Simulation summary

With r2SCAN+rVV10, we obtain for tetrakis(dimethylamido)hafnium adsorbed on a full inhibitor layer of bis(dimethylamino)dimethylsilane (bound by SiMe2(NMe2)2 → SiC6H17N2* + ½ H2; 2.0 per nm²) on bare Mo(110) surface (1.54 nm² cell) a closest Hf···H contact, Hf of the molecule to H of an inhibitor of 3.17 Å, a height of the precursor Hf atom above the topmost heavy atom of the undisturbed layer of 2.5 Å and a net Bader charge of the adsorbed molecule of 0.01 e.
With r2SCAN+rVV10, we obtain for tetraisopropoxohafnium adsorbed on a full inhibitor layer of butanethiol (bound by BuSH → C4H9S* + ½ H2; 5.7 per nm²) on bare Ru(0001) (1.57 nm² cell) a closest Hf···H contact, Hf of the molecule to H of an inhibitor of 3.42 Å, a height of the precursor Hf atom above the topmost heavy atom of the undisturbed layer of 3.2 Å and a net Bader charge of the adsorbed molecule of 0.01 e.
Calculations on tetrakis(tert-butoxo)hafnium adsorbed on a full inhibitor layer of bis(dimethylamino)dimethylsilane (bound by SiMe2(NMe2)2 → SiC4H12N* + C2H6N*; 1.3 per nm²) on bare W(110) surface (1.48 nm² cell) with r2SCAN+rVV10 yield a closest Hf···H contact, Hf of the molecule to H of an inhibitor of 3.15 Å, a height of the precursor Hf atom above the topmost heavy atom of the undisturbed layer of 3.8 Å and a net Bader charge of the adsorbed molecule of -0.01 e.
With r2SCAN+rVV10, we obtain for HfCl4 adsorbed on a full inhibitor layer of (dimethylamino)dimethyl(octyl)silane (bound by SiMe2(nOct)(NMe2) → SiC12H28N* + ½ H2; 1.3 per nm²) on bare Cu(111) surface (1.48 nm² cell) a closest Hf···H contact, Hf of the molecule to H of an inhibitor of 3.23 Å, a height of the precursor Hf atom above the topmost heavy atom of the undisturbed layer of 1.2 Å and a net Bader charge of the adsorbed molecule of 0.00 e.
Calculations on bis(cyclopentadienyl)dimethylhafnium adsorbed on a full inhibitor layer of butanethiol (bound by BuSH + OH* → C4H9S* + H2O; 3.3 per nm²) on amorphous HfO2 with 6.7 OH per nm² (1.19 nm² cell) with r2SCAN+rVV10 (remark: one patch of a glass that a learned potential made) yield a closest Hf···H contact, Hf of the molecule to H of an inhibitor of 3.25 Å, a height of the precursor Hf atom above the topmost heavy atom of the undisturbed layer of 1.2 Å and a net Bader charge of the adsorbed molecule of 0.01 e.